First-principles data

crystal; space group; method; E_form [eV atom⁻¹]
Ag2CaGe; R-3m, #166; r²SCAN-L; -0.2